## a-In–Ga–Zn–O with cation ratio In:Ga:Zn = 1:1:2, In atom (bonded to 5 O at 2.04 to 2.23 Å), defect-free, quenched sample 2
DFT (r2SCAN) results
remark: such values missed their lab check, which had only other elements; a learned potential made the glass; the sign means little, as η is near 1
¹¹⁵In quadrupolar coupling constant C_Q: -311 MHz
EFG asymmetry parameter η: 0.92

## EtCOOH adsorbed on Si(100)-(2×1), with one Cl on each dimer atom, coverage 0.85 per nm², intact
r2SCAN+rVV10 results
remark: not checked against measurements; at best metastable, as a reacted form is lower in r2SCAN+rVV10
E$_{slab}$+ads − E$_{slab}$ − E$_{ads}$,free: -0.31 eV

## rutile TiO2, (001) film strained 50% of the way to the lattice of RuO2, space group P42/mnm
r2SCAN+rVV10 results
remark: not checked against measurements
calculated energy band gap: 2.22 eV

## pristine Mo(110), C atom (bonded to 3 H and C) of intact adsorbed butanal, coverage 0.89 per nm²
r2SCAN ΔSCF on r2SCAN+rVV10 geometries results
remark: its lab check passed, but had no case like this; the hole is probably overscreened in this small cell
Fermi-referenced C 1s XPS binding energy calibrated to a single measured peak: 285.10 eV